DFT results

DFT-PBEsol run on rhombohedral As1 Cl6 Li2 Rb1 (R-3) finished: shear modulus (VRH average) = 8.58 GPa, Hill-averaged Young's modulus = 21.92 GPa, c11 = 36.74 GPa, c12 = 10.94 GPa, c13 = 7.42 GPa
PET-MAD-S 1.6 (machine-learned potential) run on La3Cu2Cd4 (C2/m) finished: shear modulus (VRH average) = 22.61 GPa, Hill-averaged Young's modulus = 59.88 GPa, Poisson's ratio from the Hill-averaged bulk and shear moduli = 0.324, v_L (polycrystal) = 3.364 km/s, polycrystalline shear wave velocity = 1.716 km/s, Debye characteristic temperature from elastic data = 198.8 K